Relaxed structures from a DFT study of As on Si's site at the C core of the 90° Shockley partial in SiC (F-43m)

They can include metastable forms and reference structures, such as a clean host or a free molecule. Learned potentials proposed many of the starting structures, and made any amorphous part.

The defect in the dipole's cell (AsC288Si287, charge +1), relaxed in r2SCAN:
576
Lattice="15.0888 -15.1411 0.0158 16.9147 15.1411 -0.0209 0 0 12.3218" pbc="T T T"
Si 17.46 -12.285 0.011
C 12.055 -10.412 0.01
Si 13.841 -9.775 0.009
C 8.443 -7.878 0.016
C 13.824 -7.882 0.006
Si 15.61 -7.253 0.006
C 15.645 -5.363 0.005
C 20.926 -5.383 0.006
Si 22.697 -4.797 0.024
Si 6.601 -4.693 0.011
Si 17.432 -4.735 0.003
C 22.75 -2.905 0.026
C 27.849 -2.922 0.009
C 6.524 -2.803 0.006
C 17.539 -2.845 0.001
Si 2.875 -2.195 0.011
Si 14.033 -2.197 0.002
C 2.615 -0.308 0.032
C 14.294 -0.314 0.003
Si 0.813 0.322 0.004
Si 6.05 0.361 0.017
C 16.278 2.211 -0.002
C 27.27 2.159 0.003
Si 18.077 2.844 -0.006
Si 29.054 2.837 -0.006
Si 12.823 2.897 0
C 18.153 4.734 0
C 23.549 4.689 0.027
C 12.867 4.764 0.005
Si 25.353 5.341 0.006
Si 14.629 5.376 0.003
Si 19.947 5.358 0.004
C 9.34 7.24 -0.003
C 14.636 7.254 0.006
C 19.966 7.254 0.002
Si 11.104 7.846 0.02
Si 16.4 7.887 0
Si 21.754 7.891 0.006
C 11.082 9.714 0.048
C 16.363 9.774 -0.004
C 21.731 9.79 -0.004
Si 12.831 10.345 0.006
Si 18.128 10.409 -0.007
C 18.03 12.298 -0.015
Si 14.478 12.902 -0.016
Si 10.914 0.5 0.138
Si 23.523 2.778 0.084
Si 24.518 -2.361 0.18
C 25.075 -0.542 0.671
Si 8.813 0.504 1.166
C 26.591 -0.501 1.31
C 9.41 -2.732 1.448
C 13.053 -12.935 1.546
C 14.739 -10.405 1.548
C 20.031 -10.368 1.53
Si 16.508 -9.771 1.547
C 11.131 -7.885 1.546
C 16.492 -7.885 1.545
C 21.776 -7.884 1.538
Si 12.932 -7.251 1.548
Si 18.262 -7.252 1.544
C 12.967 -5.351 1.547
C 18.292 -5.37 1.544
C 7.55 -5.296 1.547
Si 20.065 -4.757 1.546
Si 9.368 -4.658 1.508
Si 14.772 -4.729 1.546
C 20.149 -2.87 1.54
C 14.879 -2.836 1.548
Si 11.339 -2.151 1.527
Si 16.695 -2.205 1.54
C 22.173 -0.384 1.488
C 16.936 -0.318 1.526
Si 18.757 0.311 1.499
Si 30.181 0.313 1.516
C 3.26 2.228 1.533
C 13.648 2.22 1.541
C 18.96 2.2 1.528
C 8.448 2.318 1.466
Si 15.424 2.85 1.54
Si 20.788 2.808 1.536
Si 4.983 2.903 1.516
Si 10.2 2.945 1.524
C 15.495 4.737 1.542
C 20.846 4.711 1.542
C 26.244 4.668 1.538
C 10.219 4.794 1.538
Si 6.697 5.399 1.508
Si 11.989 5.378 1.545
Si 17.273 5.369 1.54
C 17.29 7.259 1.541
C 22.667 7.255 1.548
Si 13.748 7.869 1.548
Si 19.07 7.892 1.54
C 13.715 9.748 1.55
C 19.04 9.788 1.536
Si 15.465 10.393 1.537
Si 20.821 10.432 1.535
C 15.371 12.28 1.525
Si 17.112 12.93 1.524
C 16.888 14.821 1.519
Si 14.818 -12.293 1.55
Si 11.134 -9.799 1.552
Si 23.546 -7.299 1.551
Si 7.545 -7.226 1.559
C 23.542 -5.448 1.56
Si 25.292 -4.85 1.63
C 3.824 -2.813 1.555
Si 21.92 -2.278 1.558
Si 26.973 -2.342 1.557
Si 5.61 -2.144 1.568
C 5.335 -0.257 1.613
C 11.757 -0.299 1.589
Si 3.481 0.343 1.564
Si 13.5 0.328 1.559
C 24.383 2.103 1.649
Si 26.273 2.735 1.554
Si 22.65 5.336 1.569
C 11.989 7.243 1.557
C 25.267 -3.001 1.723
Si 23.902 0.239 1.896
C 9.092 -0.277 2.893
Si 8.602 -2.103 3.021
C 29.278 -0.336 3.011
Si 21.333 0.268 3.02
Si 27.41 0.269 2.972
Si 7.578 2.946 3.014
C 7.58 4.8 3.042
C 15.715 -12.926 3.089
Si 17.466 -12.286 3.092
C 12.051 -10.421 3.088
C 17.395 -10.402 3.087
Si 13.837 -9.78 3.087
Si 19.15 -9.762 3.081
C 8.442 -7.882 3.095
C 13.824 -7.886 3.086
C 19.132 -7.889 3.083
Si 15.609 -7.256 3.085
Si 20.895 -7.277 3.08
Si 10.238 -7.227 3.084
C 15.646 -5.366 3.084
C 20.903 -5.418 3.085
C 10.257 -5.301 3.071
Si 22.668 -4.851 3.093
Si 12.082 -4.702 3.087
Si 17.431 -4.736 3.083
Si 6.652 -4.635 3.093
C 22.676 -3.022 3.091
C 27.85 -2.904 3.104
C 12.165 -2.805 3.096
C 17.535 -2.848 3.08
C 6.646 -2.669 3.091
Si 2.868 -2.198 3.089
Si 14.024 -2.191 3.09
Si 19.323 -2.226 3.078
C 2.623 -0.307 3.087
C 14.297 -0.308 3.111
C 19.545 -0.336 3.056
Si 0.825 0.323 3.071
Si 10.864 0.346 3.091
Si 16.103 0.324 3.086
C 11.015 2.237 3.06
C 16.285 2.212 3.078
C 21.658 2.155 3.094
C 27.244 2.165 3.063
C 5.822 2.351 3.068
Si 18.084 2.842 3.073
Si 29.037 2.823 3.061
Si 12.789 2.853 3.076
C 12.846 4.735 3.083
C 18.158 4.735 3.078
C 23.546 4.682 3.126
Si 25.352 5.333 3.086
Si 9.342 5.396 3.074
Si 14.618 5.362 3.082
Si 19.954 5.361 3.082
C 14.629 7.244 3.085
C 9.338 7.251 3.083
C 19.976 7.265 3.079
Si 11.108 7.842 3.103
Si 16.396 7.882 3.081
Si 21.77 7.909 3.085
C 11.092 9.697 3.132
C 16.36 9.77 3.077
C 21.762 9.83 3.075
Si 12.829 10.353 3.096
Si 18.125 10.406 3.074
C 18.025 12.296 3.065
Si 14.469 12.915 3.057
Si 6.014 0.5 3.215
Si 23.529 2.762 3.185
Si 24.355 -2.355 3.274
C 23.841 -0.515 3.737
Si 8.106 0.51 4.251
C 22.302 -0.504 4.404
C 26.732 -0.381 4.547
C 8.438 2.32 4.55
C 13.038 -12.938 4.622
Si 14.811 -12.299 4.628
C 14.734 -10.409 4.628
C 20.029 -10.364 4.63
Si 11.151 -9.777 4.629
Si 16.505 -9.774 4.627
C 11.14 -7.872 4.623
C 16.489 -7.888 4.626
C 21.778 -7.881 4.621
Si 18.259 -7.256 4.623
Si 23.546 -7.287 4.638
Si 7.544 -7.228 4.636
Si 12.937 -7.246 4.625
C 12.972 -5.351 4.622
C 18.287 -5.377 4.624
C 23.545 -5.43 4.645
C 7.549 -5.3 4.632
Si 20.059 -4.77 4.623
Si 9.365 -4.661 4.623
Si 14.776 -4.729 4.624
C 20.135 -2.894 4.621
C 3.806 -2.831 4.623
C 14.886 -2.841 4.624
C 9.403 -2.734 4.619
Si 21.903 -2.332 4.612
Si 26.961 -2.275 4.633
Si 16.697 -2.205 4.621
Si 5.575 -2.145 4.628
C 16.94 -0.319 4.621
Si 3.419 0.335 4.647
Si 13.436 0.34 4.647
Si 18.739 0.315 4.603
Si 30.156 0.311 4.572
C 3.253 2.228 4.622
C 13.636 2.221 4.621
C 18.948 2.205 4.616
Si 15.421 2.846 4.617
Si 20.771 2.821 4.619
Si 26.34 2.812 4.636
Si 4.979 2.908 4.62
Si 10.194 2.9 4.598
C 15.493 4.734 4.621
C 20.839 4.721 4.626
C 26.279 4.713 4.621
C 10.215 4.766 4.609
Si 22.645 5.345 4.647
Si 6.699 5.398 4.594
Si 11.983 5.368 4.626
Si 17.273 5.365 4.619
C 11.987 7.234 4.639
C 17.289 7.256 4.62
C 22.664 7.26 4.629
Si 13.748 7.864 4.627
Si 19.069 7.888 4.619
C 13.717 9.741 4.628
C 19.036 9.781 4.613
Si 15.463 10.395 4.616
Si 20.815 10.423 4.614
C 15.369 12.286 4.603
Si 17.112 12.932 4.602
C 16.888 14.824 4.584
Si 25.301 -4.831 4.685
C 25.279 -2.976 4.743
Si 11.296 -2.153 4.651
C 5.162 -0.283 4.682
C 11.576 -0.269 4.694
C 24.557 2.143 4.737
Si 24.99 0.262 4.952
C 7.825 -0.284 5.961
Si 21.508 0.26 6.046
Si 8.32 -2.137 6.093
C 19.635 -0.338 6.103
C 29.36 -0.339 6.127
Si 27.57 0.266 6.079
C 21.689 2.158 6.136
C 5.873 2.256 6.144
Si 7.588 2.933 6.102
C 7.579 4.789 6.128
Si 9.344 5.384 6.148
C 18.03 12.299 6.146
Si 14.473 12.907 6.143
C 15.708 -12.927 6.17
Si 17.459 -12.285 6.172
C 12.054 -10.413 6.17
C 17.395 -10.398 6.168
Si 13.839 -9.776 6.17
Si 19.148 -9.744 6.163
C 8.443 -7.879 6.177
C 13.824 -7.882 6.167
C 19.137 -7.87 6.163
Si 15.609 -7.254 6.167
Si 20.906 -7.257 6.162
Si 10.242 -7.237 6.164
C 15.645 -5.363 6.166
C 20.927 -5.382 6.167
C 10.272 -5.327 6.15
Si 22.699 -4.791 6.183
Si 6.601 -4.693 6.171
Si 12.091 -4.714 6.162
Si 17.432 -4.735 6.164
C 22.753 -2.902 6.185
C 27.846 -2.917 6.169
C 6.524 -2.803 6.167
C 12.195 -2.823 6.161
C 17.538 -2.845 6.162
Si 2.875 -2.195 6.172
Si 14.033 -2.197 6.163
Si 19.334 -2.223 6.152
C 2.614 -0.308 6.194
C 14.294 -0.314 6.164
Si 0.811 0.322 6.165
Si 16.091 0.323 6.152
Si 6.05 0.361 6.178
C 16.278 2.211 6.158
C 27.267 2.159 6.165
C 11.071 2.346 6.153
Si 18.077 2.844 6.154
Si 23.538 2.763 6.216
Si 29.046 2.833 6.153
Si 12.823 2.897 6.161
C 18.153 4.734 6.161
C 23.548 4.685 6.187
C 12.867 4.764 6.167
Si 25.351 5.337 6.163
Si 14.629 5.377 6.163
Si 19.947 5.357 6.163
C 9.34 7.24 6.158
C 14.636 7.255 6.167
C 19.966 7.254 6.162
Si 11.104 7.848 6.181
Si 16.4 7.887 6.16
Si 21.754 7.891 6.166
C 11.082 9.713 6.209
C 16.363 9.775 6.157
C 21.731 9.79 6.156
Si 12.828 10.352 6.167
Si 18.128 10.409 6.154
Si 24.521 -2.327 6.33
Si 10.914 0.5 6.299
C 25.058 -0.501 6.767
Si 8.813 0.504 7.327
C 26.59 -0.493 7.477
C 9.41 -2.732 7.609
C 8.448 2.318 7.627
C 13.052 -12.935 7.707
Si 14.817 -12.294 7.711
C 14.738 -10.405 7.709
C 20.031 -10.368 7.691
Si 11.134 -9.799 7.711
Si 16.508 -9.771 7.708
C 11.131 -7.884 7.707
C 16.492 -7.885 7.706
C 21.776 -7.883 7.699
Si 12.932 -7.251 7.708
Si 18.262 -7.252 7.705
Si 23.546 -7.298 7.711
Si 7.545 -7.226 7.718
C 12.967 -5.351 7.708
C 18.292 -5.369 7.704
C 23.542 -5.447 7.72
C 7.55 -5.296 7.708
Si 20.065 -4.756 7.706
Si 9.368 -4.658 7.668
Si 14.772 -4.729 7.707
C 20.149 -2.87 7.701
C 3.824 -2.813 7.716
C 14.88 -2.836 7.709
Si 21.92 -2.277 7.711
Si 26.968 -2.332 7.714
Si 11.339 -2.151 7.687
Si 16.695 -2.205 7.7
Si 5.61 -2.144 7.729
C 22.172 -0.382 7.652
C 16.936 -0.318 7.687
Si 3.481 0.343 7.725
Si 13.5 0.328 7.72
Si 18.757 0.311 7.658
Si 30.176 0.313 7.671
C 3.26 2.228 7.694
C 13.648 2.219 7.702
C 18.959 2.2 7.688
Si 26.271 2.737 7.707
Si 15.424 2.85 7.701
Si 20.787 2.809 7.689
Si 4.983 2.903 7.677
Si 10.2 2.945 7.685
C 15.495 4.737 7.703
C 20.845 4.711 7.702
C 26.244 4.67 7.698
C 10.22 4.794 7.699
Si 22.65 5.336 7.723
Si 6.697 5.4 7.668
Si 11.989 5.378 7.706
Si 17.273 5.369 7.701
C 11.989 7.243 7.718
C 17.29 7.259 7.701
C 22.667 7.255 7.709
Si 13.748 7.87 7.708
Si 19.07 7.892 7.7
C 13.714 9.749 7.709
C 19.04 9.788 7.696
Si 15.464 10.394 7.697
Si 20.821 10.432 7.696
C 15.37 12.281 7.685
Si 17.111 12.93 7.684
C 16.885 14.821 7.68
Si 25.292 -4.845 7.785
C 5.335 -0.257 7.774
C 11.757 -0.299 7.75
C 24.381 2.112 7.812
C 25.264 -2.996 7.875
Si 23.912 0.249 7.999
C 9.092 -0.277 9.054
Si 27.414 0.274 9.103
C 15.715 -12.926 9.25
C 12.051 -10.42 9.249
C 17.395 -10.402 9.248
Si 13.838 -9.779 9.248
Si 19.15 -9.762 9.242
C 13.824 -7.886 9.247
C 19.132 -7.889 9.244
Si 15.609 -7.256 9.246
Si 20.895 -7.277 9.241
Si 10.238 -7.226 9.244
C 15.646 -5.366 9.245
C 20.903 -5.418 9.246
C 10.257 -5.301 9.231
Si 12.082 -4.702 9.247
Si 17.431 -4.736 9.244
C 17.535 -2.848 9.241
Si 2.868 -2.198 9.249
Si 19.322 -2.226 9.237
Si 8.602 -2.103 9.182
C 2.623 -0.307 9.248
C 19.545 -0.335 9.217
C 29.275 -0.336 9.175
Si 0.824 0.324 9.231
Si 16.103 0.324 9.246
Si 21.329 0.272 9.175
C 11.015 2.237 9.221
C 16.285 2.212 9.239
C 27.242 2.167 9.223
C 5.822 2.351 9.229
Si 18.084 2.842 9.233
Si 29.041 2.825 9.22
Si 7.578 2.946 9.175
Si 12.789 2.853 9.237
C 12.846 4.735 9.244
C 18.159 4.736 9.239
C 7.58 4.801 9.203
Si 25.354 5.337 9.243
Si 9.342 5.396 9.234
Si 14.618 5.361 9.243
Si 19.953 5.361 9.242
C 14.629 7.244 9.246
C 9.338 7.251 9.243
C 19.976 7.265 9.24
Si 16.396 7.881 9.241
Si 21.77 7.909 9.245
C 16.36 9.77 9.237
C 21.762 9.83 9.236
Si 18.125 10.406 9.234
C 18.025 12.296 9.225
Si 14.469 12.914 9.217
Si 17.466 -12.286 9.253
C 8.442 -7.881 9.256
Si 22.667 -4.853 9.252
Si 6.652 -4.635 9.254
C 22.673 -3.021 9.251
C 27.849 -2.905 9.262
C 12.165 -2.805 9.257
C 6.646 -2.669 9.252
Si 14.024 -2.191 9.251
C 14.297 -0.308 9.272
Si 10.864 0.346 9.252
C 21.654 2.158 9.255
Si 23.509 2.776 9.317
C 23.545 4.687 9.288
Si 11.107 7.842 9.263
C 11.091 9.699 9.291
Si 12.829 10.351 9.255
Si 24.355 -2.375 9.42
Si 6.014 0.5 9.376
C 23.803 -0.525 9.881
Si 8.106 0.51 10.412
C 22.296 -0.505 10.562
C 26.768 -0.384 10.71
Si 30.16 0.312 10.731
C 8.438 2.32 10.71
C 16.888 14.824 10.745
C 13.039 -12.938 10.783
Si 14.813 -12.298 10.788
C 14.735 -10.409 10.789
C 20.029 -10.364 10.791
Si 11.157 -9.771 10.79
Si 16.506 -9.774 10.788
C 11.142 -7.869 10.784
C 16.489 -7.888 10.787
C 21.778 -7.881 10.782
Si 18.259 -7.257 10.784
Si 23.546 -7.288 10.799
Si 7.543 -7.227 10.797
Si 12.938 -7.245 10.786
C 12.973 -5.351 10.783
C 18.287 -5.377 10.785
C 23.544 -5.429 10.806
C 7.549 -5.3 10.793
Si 20.058 -4.771 10.784
Si 25.301 -4.836 10.845
Si 9.365 -4.661 10.784
Si 14.776 -4.729 10.785
C 20.133 -2.895 10.782
C 3.807 -2.831 10.784
C 14.886 -2.84 10.785
C 9.403 -2.734 10.78
Si 21.899 -2.338 10.774
Si 26.969 -2.301 10.795
Si 11.296 -2.153 10.812
Si 16.697 -2.205 10.782
Si 5.575 -2.145 10.789
C 5.163 -0.283 10.843
C 16.94 -0.319 10.782
Si 3.419 0.335 10.807
Si 13.436 0.34 10.808
Si 18.738 0.316 10.764
C 3.253 2.228 10.783
C 13.636 2.221 10.782
C 18.948 2.205 10.777
Si 15.421 2.846 10.778
Si 20.768 2.824 10.781
Si 26.369 2.836 10.794
Si 4.979 2.908 10.781
Si 10.194 2.9 10.759
C 15.493 4.734 10.782
C 20.839 4.722 10.787
C 26.282 4.723 10.782
C 10.215 4.766 10.77
Si 22.642 5.348 10.808
Si 6.699 5.398 10.754
Si 11.983 5.367 10.787
Si 17.273 5.365 10.78
C 11.987 7.235 10.799
C 17.289 7.256 10.781
C 22.664 7.261 10.79
Si 13.748 7.863 10.788
Si 19.069 7.887 10.78
C 13.717 9.739 10.788
C 19.036 9.78 10.774
Si 15.464 10.393 10.776
Si 20.815 10.423 10.774
C 15.37 12.286 10.763
Si 17.113 12.931 10.763
C 25.277 -2.97 10.902
C 11.576 -0.269 10.855
C 24.56 2.202 10.896
As 24.983 0.272 11.127
C 7.825 -0.284 12.122
Si 21.502 0.261 12.215
C 15.709 -12.927 12.331
C 17.395 -10.398 12.329
Si 19.148 -9.744 12.324
C 19.137 -7.87 12.325
Si 20.905 -7.259 12.323
Si 10.243 -7.236 12.325
C 10.272 -5.326 12.312
Si 12.091 -4.713 12.323
C 12.195 -2.823 12.322
Si 19.334 -2.223 12.315
Si 8.32 -2.137 12.254
C 19.634 -0.338 12.263
C 29.367 -0.342 12.289
Si 16.091 0.323 12.313
Si 27.597 0.273 12.258
C 21.688 2.159 12.297
C 5.873 2.256 12.305
C 11.071 2.346 12.314
Si 7.588 2.932 12.263
C 7.578 4.789 12.289
Si 9.344 5.384 12.309
